Calculated properties

We ran HSE06 ΔSCF on r2SCAN geometries on the complex formed by Ga-site Cd and the Ga self-interstitial (Cd_Ga–Ga_i) in wurtzite gallium nitride (charge 0, atom: Cd with 4 N at 2.12 to 2.29 Å and 1 Ga at 2.71 Å, part of the defect) (remark: such values missed their lab check, which had only other elements) and found that its Cd 3d core-level shift with respect to Cd_Ga in the -1 charge state is 1.02 eV. When the complex formed by Ga-site Cd and a P monovacancy (Cd_Ga–V_P) in zinc-blende gallium phosphide (charge -2, atom: Cd with 3 P at 2.59 to 2.74 Å and 3 Ga at 2.74 to 3.19 Å, part of the defect) is calculated with PBEsol ΔSCF on r2SCAN geometries (remark: such values missed their lab check, which had only other elements; one k-point can split like atoms by about 0.3 eV), the Cd 3d core-level shift with respect to Cd_Ga in the -1 charge state is -0.12 eV.